DFT results

We ran r2SCAN on ordered Mg0.5Zn0.5O [P-4m2, no. 115] (+2% biaxial strain parallel to (001), zero out-of-plane strain) and found that its strain energy per atom is 8.100 meV atom⁻¹ and its mean in-plane stress σ_∥ (positive = tensile) is 5.450 GPa.